linear response in PBEsol run on PdCuH in P4/mmm, tetragonal finished: electron-phonon mass enhancement parameter λ = 0.29
HSE06 hybrid DFT run on RbLiSnO₂ in C2/m, monoclinic finished: computed Eg = 2.8 eV
HSE06 hybrid DFT run on BaMgH₄ in Cmcm, orthorhombic finished: computed min. direct gap = 3.56 eV
r2SCAN meta-GGA run on SrAl₃Si in P4/mmm, tetragonal finished: cell volume per atom = 21 Å3/atom
r2SCAN meta-GGA run on Zr₂SiSb₃ in P4̄m2, tetragonal finished: mass density = 7.18 g/cc, energy relative to competing phases = 13 meV/atom, energy of cohesion = 4.58 eV per atom, D(EF) = 0.27 per eV per atom
r2SCAN meta-GGA run on SrCaCu₄As₄ in P4mm, tetragonal finished: magnetic moment per atom = 0.0 Bohr magnetons per atom
HSE06 hybrid DFT run on Na₇Al₃O₈ in P1̄, triclinic finished: computed min. direct gap = 4.59 eV
GGA-PBEsol run on Y₂CuSi₃ in Imm2, orthorhombic finished: ΔEf = -0.8 eV per atom
r2SCAN meta-GGA run on Ga₅SbP₄ in Cm, monoclinic finished: electron band mass = 0.29 m₀
GGA-PBEsol run on ScMgPt₂ in Fm3̄m, cubic finished: magnetic moment per atom = 0.0 Bohr magnetons per atom
PBEsol, quasi-harmonic to first order run on PrPdZn₄ in P6̄m2, hexagonal finished: average linear thermal expansion coefficient at 300 K (PBEsol) = 16.7 ×10⁻⁶ K⁻¹, PBEsol mean coefficient of linear thermal expansion (CLTE) between 300 and 1000 K = 17.2 ×10⁻⁶ K⁻¹, PBEsol Grüneisen parameter γ at 300 K = 2.07, (∂P/∂T)_V at 300 K from PBEsol = 4.87 MPa/K
r2SCAN meta-GGA run on Pd₅HgSb in P4/mmm, tetragonal finished: r2SCAN electron-phonon resistivity at 300 K in the lowest-resistivity direction = 8.21 μΩ cm
r2SCAN meta-GGA run on Ag3GeS3Cl in Cmc21 finished: ΔEf = -0.4 eV per atom
r2SCAN meta-GGA run on AgTaF6 in R-3 finished: magnetic moment per atom = 0.0 Bohr magnetons per atom
DFT-LDA run on LiCl in P6₃/mmc, hexagonal finished: 1/α at 30.4 nm (TDDFT) = 400.6 nm, 1/α at 58.4 nm (TDDFT) = 12.3 nm, R(30.4 nm) from TDDFT = 0.25 %, R(58.4 nm) from TDDFT = 7.8 %, 1/e absorption depth at 30.4 nm normalised to that at 58.4 nm = 32.6
r2SCAN+rVV10 run on KZn₂Bi₂ in I4/mmm, tetragonal finished: cell volume per atom = 29 Å3/atom
r2SCAN+rVV10, harmonic run on LiAlSn2As4 in I-4 finished: lowest Γ-point optical phonon frequency (r2SCAN, negative if imaginary) = 68 1/cm, highest zone-centre mode frequency from r²SCAN, neglecting LO–TO splitting = 431 1/cm, lowest phonon frequency at cell-doubling wave vectors from r2SCAN (negative values denote imaginary modes) = 42 1/cm, largest imaginary phonon frequency (r2SCAN, given as negative, 0 if none) = 0 1/cm, maximum phonon frequency (r2SCAN) = 435 1/cm, mean phonon wavenumber at the r²SCAN level = 200 1/cm
GGA-PBEsol run on Sc₅Zr₃In₄N₄ in P3m1, trigonal finished: degree of current spin polarization (negative when minority-spin dominated) = 0.0 %, middle plasma frequency divided by the lowest = 7.7
r2SCAN+rVV10 run on SiCl₂ in Pnma, orthorhombic finished: mass density = 1.94 g/cc, energy relative to competing phases = 83 meV/atom, energy of cohesion = 3.65 eV per atom
PET-OMAD, anharmonic (SCPH), static frequency at 300 K, on a structure that the potential relaxed and DFT didn't run on Mo₂NH in R3̄m, rhombohedral, temperature: 300 finished: static SCPH frequency of the lowest zone-center optical mode at 300 K using an MLIP = 213 1/cm
r2SCAN+rVV10, averaged at 300 K run on MnSbO₄ in Cmmm, orthorhombic finished: ⟨mh*⟩ = 4.05 m₀
r2SCAN, from the optical spectrum run on Rh₃Zn in I4/mmm, tetragonal finished: ωp,intra = 4.49 eV
r2SCAN meta-GGA run on PtCdSn in F-43m finished: hyperbolic bandwidth = 0.00 eV, chroma in the L*a*b* color space = 34, CIE 1976 lightness (L*) = 82, a* (+ red, − green) = 10, yellowness (b*) = 32, minimum plasma frequency over polarization directions = 7.59 eV
r2SCAN meta-GGA run on PbGeTe2 in R3m, temperature: 300, carriers: holes, doping: 19 finished: hole deformation potential = 2.9 eV, AMSET input high-frequency relative permittivity = 29.2